Computed values

| Compound | System | Method | Remark | Thermochemical onset at 0 K [eV] |
|---|---|---|---|---|
| the gas-phase dissociative electron attachment e⁻ + CHF2I → CHFI⁻ + F | - | ωB97M-V//ωB97X-D3(BJ) | not checked against measurements | 3.41 |
| electron-impact ion-pair formation from gas-phase GeBr3I giving GeBr3⁺ and I⁻ | - | ωB97M-V//ωB97X-D3(BJ) | not checked against measurements | 7.51 |
| gas-phase dissociative electron attachment e⁻ + NMe2Pr → CH2NMe2 + C2H5⁻ | parent molecule: N,N-dimethylpropylamine | ωB97M-V//ωB97X-D3(BJ) | not checked against measurements | 3.58 |
| electron-impact ion-pair formation from gas-phase SiHFClI giving SiHClI⁺ and F⁻ | - | r2SCAN-D4//ωB97X-D3(BJ) | not checked against measurements | 10.70 |
| gas-phase dissociative electron attachment e⁻ + TaF5(NHMe2) → TaF5⁻ + HNMe2 | - | ωB97M-V//ωB97X-D3(BJ) | not checked against measurements | 0.34 |
| the gas-phase dissociative ionization e⁻ + SbO(OH)2 → SbO(OH)⁺ + OH + 2 e⁻ | - | r2SCAN-D4//ωB97X-D3(BJ) | not checked against measurements | 11.59 |
| gas-phase dissociative ionization e⁻ + MgCpBr → MgCp + Br⁺ + 2 e⁻ | - | PBE0-D3(BJ)//ωB97X-D3(BJ) | not checked against measurements | 15.94 |
| dissociative electron ionisation of an isolated SeOCl molecule into SeCl⁺, atomic oxygen and 2 outgoing electrons | - | r2SCAN-D4//ωB97X-D3(BJ) | not checked against measurements | 13.45 |
| gas-phase dissociative electron attachment e⁻ + TaMeCl3 → TaMeCl2⁻ + Cl | - | ωB97M-V//ωB97X-D3(BJ) | not checked against measurements; a ground state's spin is unsure | 3.50 |
| the gas-phase dissociative ionization e⁻ + MgCp(NHMe) → Mg(NHMe) + Cp⁺ + 2 e⁻ | - | B2GP-PLYP-D3(BJ)//ωB97X-D3(BJ) | not checked against measurements | 11.75 |
| gas-phase dissociative ionization e⁻ + tBuSH → CH3C(CH2)(CH3)SH⁺ (rearranged) + H + 2 e⁻ | parent molecule: tert-butanethiol | PBE0-D3(BJ)//ωB97X-D3(BJ) | not checked against measurements | 10.25 |
| the gas-phase dissociative ionization e⁻ + ZnMe2(NHMe2) → ZnMe(NHMe2)⁺ + CH3 + 2 e⁻ | - | r2SCAN-D4//ωB97X-D3(BJ) | not checked against measurements | 7.77 |